According to SOGGA, neutral copper on the gallium site in ZrCuGa (Imm2) (24-atom simulation cell) has a D(E) averaged from about 0.4 eV below to about 0.4 eV above E_F of 0.723 states/eV per atom.